## RbPd2 intermetallic (Cmcm)
r2SCAN results
cell volume per atom: 24.1 Å3/atom